double perovskite Ca$_{2}$CrWO$_{6}$ / r²SCAN+U (remark: the magnetic order is undecided) / net moment: 0.20 μB per atom
Y$_{2}$PdAg (space group Fm-3m) / r2SCAN / net moment: 0.00 μB per atom
LuFe$_{10}$Si$_{2}$ (space group Immm) / r2SCAN / net moment: 1.85 μB per atom
Al$_{4}$V$_{2}$O$_{9}$ (space group P-3c1) / r²SCAN+U / net moment: 0.00 μB per atom
Pb$_{8}$BiIn$_{15}$O$_{40}$ (space group Cm) / r2SCAN / net moment: 0.00 μB per atom
Sc$_{4}$InN$_{3}$ (space group P6$_{3}$/mmc) / PBEsol / net moment: 0.00 μB per atom
Mg$_{3}$In$_{2}$Se$_{6}$ (space group R3) / r2SCAN / net moment: 0.00 μB per atom
Ba$_{3}$Pt$_{2}$Zn$_{2}$As$_{4}$ (space group P-3m1) / r2SCAN / net moment: 0.00 μB per atom